Calculated properties

Li₃Mg₂Ni₂(0001) slab (R3̄m), no spin by r2SCAN meta-GGA → surface energy σ 0.80 J m-2
Mo₃NaSe₃(101̄0) slab (P6₃/m) by r²SCAN+rVV10 → surface energy σ 0.29 J m-2
Mg₂Sn₅Te₈(011̄6) slab (P3̄m1) by r2SCAN meta-GGA → surface energy σ 0.19 J m-2
NiAlBO4 (Pnma), (111) surface by r²SCAN+U → surface energy σ 1.68 J m-2
Be₂GaGeN₅Si(150) slab (C222) by r2SCAN meta-GGA (remark: may be polar) → surface energy σ 2.43 J m-2
I₄Mg₂SeSn(021) slab (Cmcm) by r2SCAN meta-GGA → surface energy σ 0.04 J m-2
Cu₂Pr₄Te₃(112) slab (C2/m) by r2SCAN meta-GGA (remark: perhaps lowered by a distortion) → surface energy σ 0.60 J m-2
BaCo₂P₄(321) slab (I4/mmm) by r2SCAN meta-GGA → surface energy σ 0.80 J m-2
GaO₁₂Ti₃Tl₉(001) slab (Pm) by r2SCAN meta-GGA → surface energy σ 0.23 J m-2
W2Co3Ge (P63/mmc), (20-21) surface, no spin by DFT (PBEsol) → surface energy σ 2.98 J m-2
W3Al (Pm-3n), (321) surface by r2SCAN meta-GGA → surface energy σ 3.33 J m-2
Ga₂Li₄MgO₈Sn(001) slab (P4₃2₁2) by r2SCAN meta-GGA → surface energy σ 0.95 J m-2
Mg₃N₆Te₂(131) slab (C2/m) by r²SCAN+rVV10 (remark: may be polar) → surface energy σ 0.92 J m-2
CGa₃Ta₂Zr₃(213̄0) slab (P6₃/mcm) by DFT (PBEsol) → surface energy σ 2.22 J m-2
Al₂Ga₂Re₃Si₄Tc(100) slab (P4mm) by r2SCAN meta-GGA → surface energy σ 2.52 J m-2
Ba₂O₂TeZn(112) slab (P4/mbm) by r2SCAN meta-GGA → surface energy σ 0.52 J m-2
Mg₃Ni₂(211) slab (P4₁32), no spin by r2SCAN meta-GGA → surface energy σ 1.11 J m-2
In2WN4 (R-3), (10-10) surface by r2SCAN meta-GGA → surface energy σ 1.36 J m-2
hafnium(IV) oxide (HfO₂) (Pbcn), (010) surface plane by r2SCAN meta-GGA → surface energy σ 1.50 J m-2
Ba2InNbO6 (Fm-3m), (210) surface by r2SCAN meta-GGA → surface energy σ 1.30 J m-2
Be₈Ge₈NP₁₅(211) slab (P1) by r2SCAN meta-GGA (remark: may be polar) → surface energy σ 1.16 J m-2
InPaO3 (R3m), (01-12) surface by r²SCAN+rVV10 (remark: may be polar) → surface energy σ 1.27 J m-2
Cu₆GeMoS₈(100) slab (F4̄3m) by r2SCAN meta-GGA → surface energy σ 0.44 J m-2
Ba₆O₂Sn(111) slab (C2/m) by r²SCAN+rVV10 → surface energy σ 0.33 J m-2
Cl₂Cu₃S(010) slab (Imm2) by r2SCAN meta-GGA → surface energy σ 0.09 J m-2
AlNiSc(101) slab (Imma), another cut, no spin by r2SCAN meta-GGA → surface energy σ 1.77 J m-2
HgCd3Ta4O14 (Pmna), (010) surface by r2SCAN meta-GGA → surface energy σ 1.33 J m-2
La31IrO48 (R-3), (02-21) surface by r2SCAN meta-GGA (remark: may be polar) → surface energy σ 0.89 J m-2
lanthanum sesquioxide (La₂O₃) (P6₃mc), (112̄0) surface plane by r²SCAN+rVV10 → surface energy σ 1.05 J m-2
L12 Ni3Ge (Pm-3m), (221) surface by r2SCAN meta-GGA → surface energy σ 2.04 J m-2
CuSTbTe(011) slab (P2₁/c) by r2SCAN meta-GGA → surface energy σ 0.57 J m-2
N₄OTi₈(100) slab (P4̄m2) by r2SCAN meta-GGA → surface energy σ 1.70 J m-2